compound	space group	method	remark	E_f [eV per atom]	experiment
rhombohedral LaAlO₃	-	r2SCAN	-	-3.69	formation enthalpy = -3588 kJ/mol for La2Al2O6 (298 K)
PtWTe₄	R-3m, rhombohedral	HSE06	doubtful: it includes the strain energy of another functional's geometry	-0.11	-